First-principles data

At the PBEsol+U level, Ce2Ti2O5S2 (space group I4/mmm) (remark: has imaginary modes; without LO-TO splitting) shows an ω_max(Γ) of 859 cm-1.

At the HSE06+SOC level, n-type carriers in wurtzite AlP (space group P63mc, hexagonal) shows a Seebeck coefficient S at T = 900 K and doping concentration 1e+18 cm⁻³ of -701 μV K⁻¹, a Seebeck coefficient S at T = 900 K and doping concentration 1e+19 cm⁻³ of -503 μV K⁻¹, a Seebeck coefficient S at T = 900 K and doping concentration 1e+20 cm⁻³ of -311 μV K⁻¹ and a Seebeck coefficient S at T = 900 K and doping concentration 1e+21 cm⁻³ of -144 μV K⁻¹.

At the DFT-r2SCAN level, LuBiO4 (space group C2/c, monoclinic) shows a dimensionless Fröhlich coupling strength for electrons of 1.15, a polaronic binding energy of a conduction electron of 58 meV, an electron polaron effective mass of 0.37 mₑ, a Frohlich coupling strength for holes of 3.81, a binding energy E_pol of a hole polaron of 201 meV and a hole-polaron mass m_pol of 8.1 mₑ.

According to r²SCAN+rVV10, Sb4Se3S3 (space group Pmc21) has an ω_max of 312 cm-1, a mean phonon frequency of 140 cm-1, a Debye temp. (from avg. phonon frequency) of 269 K, a width of the widest forbidden frequency range between phonon bands of 0 cm-1, a zero-point energy (ZPE) of 26.1 meV atom⁻¹ and a cV(298 K) of 0.290 kJ/(kg K).